[DFT-r2SCAN] B interstitial in a Ti3AlC(001)/monoclinic HfO2(001)/Ti3AlC(001) stack, in the terminating plane of the electrode at interface 1, density 7.5×10¹³ cm⁻² (remark: one site in one model): minimum bond length at the B atom (B–Al bond) = 2.12 Å, QTAIM atomic charge of B = -2.64 e